Q: What does DD-PBE0 on HSE06 geometries give for W on Hf's site in monoclinic HfO2 [P21/c] (charge -1, spin 3/2, about C1 symmetry, nucleus: Hf with 7 O at 2.02 to 2.26 Å, 3.35 Å from the atom with the most spin) (remark: hardly checked against measurements for such a metal; the isotropic part lacks core polarization)?
A: The ¹⁷⁷Hf isotropic hyperfine parameter a_iso is 5.52 MHz and the ¹⁷⁷Hf dipolar HFC A_dip (A∥ = A_iso + 2A_dip) is -0.23 MHz.